amorphous In-Ga oxide (In:Ga = 1:2), Ga atom (bonded to 4 O at 1.80 to 1.90 Å) (the 4th highest in coupling of 5 such), defect-free, quenched sample 6
functional: r2SCAN with semicore states
remark: such values missed their lab check; a learned potential made the glass
nuclear quadrupole coupling constant C_Q of ⁷¹Ga: -17.5 MHz